Simulation summary

Task: estimate the PBE0-D3(BJ) result for gaseous Ir(mmp)3 (mmp: 1-methoxy-2-methyl-2-propoxo).
Answer: dipole moment of the molecule, μ 3.36 D, orbital energy of the HOMO -4.49 eV, calculated HOMO-LUMO energy gap 4.17 eV, ZPE 1261.9 kJ mol⁻¹, standard molar entropy at 298 K 715 J/(mol K) and ω of the strongest IR band (harmonic) 982 cm^-1

Q: What does scalar-relativistic r2SCAN give for a single gas-phase pair of neutral Fe and Y atoms (lowest state identified, negative values mean the yttrium end is negative)?
A: The electric dipole moment at an internuclear distance of 2 Å is 2.67 D.

Task: estimate the scalar-relativistic r2SCAN result for a single gas-phase pair of neutral Ca and Rh atoms (lowest state identified, negative values mean the rhodium end is negative).
Answer: electric dipole moment at an internuclear distance of 0.25 Å 1.01 D, electric dipole moment at an internuclear distance of 0.3 Å 0.66 D, electric dipole moment at an internuclear distance of 0.35 Å -1.07 D, electric dipole moment at an internuclear distance of 0.4 Å -2.15 D, electric dipole moment at an internuclear distance of 0.45 Å -4.38 D and electric dipole moment at an internuclear distance of 0.5 Å -1.14 D

Q: What does scalar-relativistic r2SCAN give for a single gas-phase pair of neutral Na and W atoms (lowest state identified, negative values mean the tungsten end is negative)?
A: The electric dipole moment at an internuclear distance of 0.6 Å is 1.07 D, the electric dipole moment at an internuclear distance of 0.7 Å is 0.11 D, the electric dipole moment at an internuclear distance of 0.8 Å is 0.04 D, the electric dipole moment at an internuclear distance of 0.9 Å is 1.49 D, the electric dipole moment at an internuclear distance of 1 Å is -2.82 D and the electric dipole moment at an internuclear distance of 1.1 Å is -2.72 D.

Task: estimate the PBE0-D3(BJ) result for gaseous TeCl(NiPr2).
Answer: dipole moment of the molecule, μ 3.30 D, orbital energy of the HOMO -6.12 eV, calculated HOMO-LUMO energy gap 4.31 eV, ZPE 515.0 kJ mol⁻¹, standard molar entropy at 298 K 467 J/(mol K) and ω of the strongest IR band (harmonic) 3130 cm^-1

Q: What does scalar-relativistic r2SCAN give for an isolated pair of neutral Se and Cd atoms (lowest electronic state found, positive if the Cd end is positive)?
A: The electric dipole moment at an internuclear distance of 2.2 Å is 5.24 D and the electric dipole moment at an internuclear distance of 2.4 Å is 5.65 D.

Task: estimate the ωB97M-V without VV10//ωB97X-D3(BJ) result for gaseous B(SH)2 (name: bis(sulfanyl)boron).
Answer: permanent dipole moment (PDM) 0.87 D

Q: What does ωB97X-D3(BJ) give for gaseous HfClF3?
A: The electric dipole magnitude is 0.05 D.

Task: estimate the ωB97M-V without VV10//ωB97X-D3(BJ) result for gaseous RuMe4 (name: tetramethylruthenium).
Answer: permanent dipole moment (PDM) 0.00 D

Task: estimate the ωB97M-V without VV10//ωB97X-D3(BJ) result for gaseous TiH3 (name: titanium trihydride).
Answer: permanent dipole moment (PDM) 0.54 D

Q: What does rev-vdW-DF2 give for gaseous CuC8H17N2, the monomer of Cu2(iPr-amd)2 (from the crystal with space group C2/c, 4 formula units per primitive cell)?
A: The magnitude of the molecular dipole is 0.64 D and the lowest harmonic vibrational frequency is 37 cm^-1.

Q: What does PBE0-D3(BJ) give for gaseous Rh(acac)3 (acac: acetylacetonato)?
A: The dipole moment of the molecule, μ is 0.01 D, the orbital energy of the HOMO is -6.10 eV, the calculated HOMO-LUMO energy gap is 5.16 eV, the ZPE is 897.9 kJ mol⁻¹, the standard molar entropy at 298 K is 684 J/(mol K) and the ω of the strongest IR band (harmonic) is 1645 cm^-1.

Q: What does scalar-relativistic r2SCAN give for a single gas-phase pair of neutral Mn and Fe atoms (lowest state identified, negative values mean the iron end is negative)?
A: The electric dipole moment at an internuclear distance of 0.2 Å is 0.25 D, the electric dipole moment at an internuclear distance of 0.25 Å is 0.10 D, the electric dipole moment at an internuclear distance of 0.3 Å is 0.05 D, the electric dipole moment at an internuclear distance of 0.35 Å is -2.12 D, the electric dipole moment at an internuclear distance of 0.4 Å is -1.25 D and the electric dipole moment at an internuclear distance of 0.45 Å is -0.77 D.

Task: estimate the scalar-relativistic r2SCAN result for a single gas-phase pair of neutral Tc and Ir atoms (lowest state identified, negative values mean the iridium end is negative).
Answer: electric dipole moment at an internuclear distance of 0.35 Å 0.53 D, electric dipole moment at an internuclear distance of 0.4 Å -2.58 D, electric dipole moment at an internuclear distance of 0.45 Å -2.11 D, electric dipole moment at an internuclear distance of 0.5 Å -1.68 D, electric dipole moment at an internuclear distance of 0.6 Å 1.47 D and electric dipole moment at an internuclear distance of 0.7 Å 0.88 D

Task: estimate the scalar-relativistic r2SCAN result for an isolated pair of neutral Sc and Ti atoms (lowest electronic state found, positive if the Ti end is positive).
Answer: electric dipole moment at an internuclear distance of 1.1 Å 0.21 D, electric dipole moment at an internuclear distance of 1.2 Å 0.04 D, electric dipole moment at an internuclear distance of 1.3 Å -0.16 D, electric dipole moment at an internuclear distance of 1.4 Å -0.38 D, electric dipole moment at an internuclear distance of 1.5 Å -0.58 D and electric dipole moment at an internuclear distance of 1.6 Å -0.75 D

Q: What does ωB97X-D3(BJ) give for gaseous RhH(EtCp)(NH2)(CO)?
A: The electric dipole magnitude is 1.84 D.